Simulation summary

| crystal | system | theory | remark | result |
|---|---|---|---|---|
| InGaZnO4 (amorphous, quench rate = 3 K/ps) | O atom (neighbours In at 2.08 Å (which has 5 O), Zn at 2.10 Å (5 O), In at 2.13 Å (5 O); 2.58 Å from the defect) at an O vacancy (charge +1; the missing O was bonded to 2 In, 1 Ga and 1 Zn; nearest metals Zn at 1.8 Å, In at 2.0 Å, Ga at 2.1 Å, In at 3.1 Å and Ga at 3.6 Å) | HSE06 on r²SCAN geometries | not checked against measurements; a learned potential made the glass; it may ionize in a larger cell; this form is never the stable one in HSE06 | ¹⁷O isotropic hyperfine coupling constant -35.0 MHz; smallest-magnitude principal value of the ¹⁷O hyperfine tensor -23.9 MHz; ¹⁷O hyperfine coupling Ayy (intermediate-magnitude principal value) -24.2 MHz; largest-magnitude principal value of the ¹⁷O hyperfine tensor -56.9 MHz |
| slab of GaN with SiO2-covered polar faces | Ga atom (bonded to 3 N at 1.87 to 1.89 Å; 0.0 Å from the defect's centre; 1.1 Å into the GaN from the interface at the Ga face (0001) of GaN) at a Ga dangling bond (backed by three N) (charge +1; 1.1 Å into the GaN from the interface at the Ga face (0001) of GaN) in a stack | PBEsol ΔSCF on HSE06 geometries | atoms' shifts narrowly missed their lab check; one small model of the interface | shift in the gallium 2p core-electron binding energy from its mean inside the pristine GaN 1.26 eV; Ga 2p initial-state shift with respect to the average binding energy in the interior of the GaN without the defect 1.25 eV; Ga 2p core-level shift due to final-state screening, measured from the interior average of the GaN with the defect absent 0.01 eV |